Crystal  System  Method  Remark  Result
substitutional N on an O site near the amorphous HfO2/amorphous InGa3Zn2O8 interface  6.4 Å into the amorphous InGa3Zn2O8 from interface 1, at a site bonded to 2 Ga + 1 In  HSE06  one site in one model; this method missed its lab check  transition level above valence band of amorphous InGa3Zn2O8 (+1/0) 1.62 eV; transition level below conduction band of amorphous InGa3Zn2O8 (+1/0) 1.24 eV; transition level above valence band of amorphous HfO2 (+1/0) 1.25 eV; transition level below conduction band of amorphous HfO2 (+1/0) 4.30 eV; transition level above valence band of amorphous InGa3Zn2O8 (0/-1) 1.75 eV; transition level below conduction band of amorphous InGa3Zn2O8 (0/-1) 1.11 eV
interstitial-type O defect near the boundary of non-crystalline Al2O3 on non-crystalline InGa3Zn2O8  4.4 Å into the amorphous InGa3Zn2O8 from interface 1, bonded to 1 In + 2 O at charge +2, bonded to 1 Ga + 1 In + 1 Zn at charge -2  HSE06  one site in one model; a metastable level; the glass itself may hold the carrier; the defect moves or rebonds away from this site; its depth differs with its charge; this method missed its lab check  transition level above valence band of amorphous InGa3Zn2O8 (0/-1) 2.06 eV; transition level below conduction band of amorphous InGa3Zn2O8 (0/-1) 0.80 eV; transition level above valence band of amorphous Al2O3 (0/-1) 1.83 eV; transition level below conduction band of amorphous Al2O3 (0/-1) 3.61 eV